Computed values

## InGa3P2Sb2 [P-4m2, No. 115]
GGA-PBEsol results
frequency of the lowest Γ-point optical mode (negative values denote imaginary frequencies): 47.13 cm-1

## V3Pb [Cmcm, No. 63]
GGA-PBEsol results
frequency of the lowest Γ-point optical mode (negative values denote imaginary frequencies): -165.5 cm-1

## Pt2PdGa [Fmmm, No. 69]
MACE-MPA-0 (machine-learned potential) results
frequency of the lowest Γ-point optical mode (negative values denote imaginary frequencies): 45.34 cm-1

## Cd3ZnSe3Te [Cm, No. 8]
PET-OMAD-S (machine-learned potential) results
frequency of the lowest Γ-point optical mode (negative values denote imaginary frequencies): 28.63 cm-1

## Ti2NbC2 [C2/c, No. 15]
PET-OMat-S (machine-learned potential) results
frequency of the lowest Γ-point optical mode (negative values denote imaginary frequencies): 176.6 cm-1

## CaZn4S5 [I-4m2, No. 119]
DFT-LDA results
frequency of the lowest Γ-point optical mode (negative values denote imaginary frequencies): 32.38 cm-1

## HfIr [P4/mmm, No. 123]
PBEsol+SOC results
frequency of the lowest Γ-point optical mode (negative values denote imaginary frequencies): 128.2 cm-1

## La2Au [P-3m1, No. 164], constrained to the La2Ir lattice
GGA-PBEsol results
frequency of the lowest Γ-point optical mode (negative values denote imaginary frequencies): 57.39 cm-1

## NbO [Pm-3m, No. 221], ε_[111] = +1%, uniaxial
N12 results
frequency of the lowest Γ-point optical mode (negative values denote imaginary frequencies): 181.8 cm-1

## GaAl2Sb3 [C2221, No. 20]
r²SCAN results
frequency of the lowest Γ-point optical mode (negative values denote imaginary frequencies): 59.55 cm-1
mean κ_lat (T = 300 K): 39.02 W/(m·K)
isotropic average of the lattice thermal conductivity tensor at 300 K in the absence of isotopic disorder: 39.80 W/(m·K)

## Zr2CoSi2 [C2/m, No. 12], ε_[010] = +1.6%, uniaxial
r²SCAN results
frequency of the lowest Γ-point optical mode (negative values denote imaginary frequencies): 125.5 cm-1

## Y6Pd2LiZn3 [I4mm, No. 107]
GGA-PBEsol results
frequency of the lowest Γ-point optical mode (negative values denote imaginary frequencies): 48.60 cm-1